Eu3SnI8 (P-3m1) was studied in r2SCAN+rVV10 (remark: the magnetic order is undecided), where its net magnetic moment μ equals 1.75 Bohr magnetons per atom.
rhombohedral PbO3H3 (R3, rhombohedral) was studied in r2SCAN+rVV10, where its calculated minimum direct band gap equals 2.72 eV.
Within DFT-PBE, rhombohedral Mg3Nd (R-3m, rhombohedral) is found to have an E_f of -0.09 eV per atom.
tetragonal Ag3CsO4 (P4/mmm, tetragonal) was studied in DFT-r2SCAN, where its volumetric mass density equals 5.40 g/cm³, its ΔE vs. competing phases equals 57 meV atom⁻¹, its cohesive energy of the solid equals 2.98 eV per atom and its density of states at the Fermi energy equals 0.17 per eV per atom.
Within r2SCAN+U, triclinic RhMn3O6 (P1, triclinic) is found to have a largest atom-resolved magnetic moment of 3.54 μ_B, a Js of 1.34 T, an absolute value of the spin polarization at EF of 100 % and an energy change from FM to the most stable non-FM ordering of 24.2 meV per magnetic atom.
hexagonal YCO3F (P-62c, hexagonal) was studied in PBE0, where its E_f equals -2.81 eV per atom.
Within r2SCAN+rVV10, tetragonal Au2TlI3 (P-421m, tetragonal) is found to have an E_f of -0.21 eV per atom.
Li4Tl2BiSb (R-3m) was studied in DFT-PBE, where its net magnetic moment μ equals 0.00 Bohr magnetons per atom.